compound	space group	theory	volume [Å³/atom]
Mg3AlP3	P21/c	r²SCAN	22